{"compound": "Fr2HCl", "space_group": "R-3m", "method": "DSH", "calculated width of the largest electronic gap close to EF [eV]": 5.575, "calculated energy separation between the highest filled and lowest empty states [eV]": 5.575}
{"compound": "BaPbCl4", "space_group": "P4/mmm", "system": "(101) surface, 12.2 Å film", "method": "DFT-r2SCAN", "calculated VBM–CBM gap [eV]": 3.73}
{"compound": "rock-salt TiC", "space_group": "Fm-3m", "system": "Gd substituting for Ti, 1 in 16", "method": "DFT-r2SCAN", "density of states N(E) averaged over approximately EF ± 0.4 eV [states/eV per atom]": 0.157, "spin polarisation of the electronic states near the Fermi level [%]": 0.92, "total magnetic moment per cell [μ_B]": 6.87, "largest atomic spin magnetic moment [μ_B]": 6.841}
{"compound": "FeMn2Si", "space_group": "I4/mmm", "system": "V(Si)^× center, 32-atom supercell, referenced to the pure elements", "method": "DFT-r2SCAN", "remark": "doubtful: the cell may not be fully relaxed", "E_form [eV]": 3.37}
{"compound": "Mg6SSe5(010) surface", "space_group": "C2/m", "system": "film thickness 11.5 Å", "method": "DFT-HSE06", "calculated direct band gap [eV]": 2.147}
{"compound": "Al4Pt2Rh", "space_group": "R-3m", "method": "DFT-PBEsol", "bulk modulus B0 [GPa]": 175}
{"compound": "TaNb2MoS8", "space_group": "Pmm2", "system": "neutral Mo-on-Nb antisite (site 2 of 2), 24-atom cell", "method": "GFN1-xTB (tight binding)", "density of states N(E) averaged over approximately EF ± 0.4 eV [states/eV per atom]": 0.631}
{"compound": "Ti4MnIr", "space_group": "P4/mmm", "system": "Ru substituting for Ir, 1 in 4", "method": "DFT-r2SCAN", "remark": "doubtful", "total magnetic moment per cell [μ_B]": 4.564}
{"compound": "NiAs-type aluminum arsenide", "space_group": "P63/mmc", "method": "DFT-r2SCAN", "a-axis lattice constant [Å]": 3.761, "unit-cell parameter c [Å]": 5.897}
{"compound": "PdRh2Ti3(110) surface", "space_group": "P4/mmm", "system": "film thickness 4.1 Å", "method": "DFT-r2SCAN", "density of states N(E) averaged over approximately EF ± 0.2 eV [states/eV per atom]": 1.108}
{"compound": "Al16Ru7Ti6", "space_group": "Fm-3m", "system": "V(Ti)^× center, 29-atom supercell, referenced to the pure elements", "method": "DFT-PBEsol", "E_form [eV]": 1.74}
{"compound": "Ni3Pd3FeMn", "space_group": "P4mm", "system": "Zn(Mn) center, 1-in-4 replacement", "method": "DFT-PBEsol", "substitution energy E_sub [eV]": -0.53}